Hf<sub>2</sub>Nb<sub>2</sub>Al<sub>3</sub> in P6/mmm, No. 191 was studied in DFT-r2SCAN, where its density of states within about 0.2 eV of the Fermi level equals 0.725 states/eV per atom.
Within DFT-PBEsol, Mg<sub>2</sub>Nb<sub>2</sub>Zr in I4/mmm, No. 139 is found to have a density of states within about 0.2 eV of the Fermi level of 0.897 states/eV per atom, an elastic constant C11 of 161.6 GPa, an elastic constant C12 of 68.74 GPa, an elastic constant C13 of 48.94 GPa, an elastic constant C33 of 151.8 GPa and an elastic constant C44 of 38.83 GPa.
CuPtF<sub>6</sub> in R-3, No. 148 (-2% uniaxial strain along [0001]) was studied in DFT-PBEsol, where its density of states within about 0.2 eV of the Fermi level equals 0.686 states/eV per atom, its spin polarisation near the Fermi level equals -99.88 %, its largest spin moment on one atom equals 0.662 μB, its energy relative to the unstrained cell equals 0.796 meV/atom and its uniaxial stress, positive in tension equals -0.944 GPa.
CdSn<sub>2</sub>ZnTe<sub>4</sub> in C2/m, No. 12 was studied in DFT-PBEsol, where its density of states within about 0.2 eV of the Fermi level equals 0.308 states/eV per atom.
Hf<sub>2</sub>CrN in R-3m, No. 166 was studied in optB86b-vdW+SOC, where its density of states within about 0.2 eV of the Fermi level equals 1.013 states/eV per atom, its largest spin moment on one atom equals 2.583 μB and its largest orbital moment on one atom, in size equals 0.045 μB.
Within HSE03, FeCo<sub>2</sub>Ga in Fm-3m, No. 225 (+2.4% biaxial strain in the (001) plane, other dimensions held) is found to have a density of states within about 0.2 eV of the Fermi level of 0.664 states/eV per atom, a spin polarisation near the Fermi level of -63.07 %, a largest spin moment on one atom of 3.281 μB, an energy relative to the unstrained cell of 6.023 meV/atom and a mean in-plane stress, positive in tension of 4.532 GPa.
Within DFT-r2SCAN, AlB2-type ScZn<sub>2</sub> (-1% biaxial strain in the (0001) plane) is found to have a density of states within about 0.2 eV of the Fermi level of 0.575 states/eV per atom, a mean Fermi velocity of 5.385 10⁵ m/s, an energy relative to the unstrained cell of 2.137 meV/atom and a mean in-plane stress, positive in tension of -2.167 GPa.
Au<sub>4</sub>AgSn<sub>3</sub> in Pmm2, No. 25 was studied in DFT-HSE06, where its density of states within about 0.2 eV of the Fermi level equals 0.338 states/eV per atom.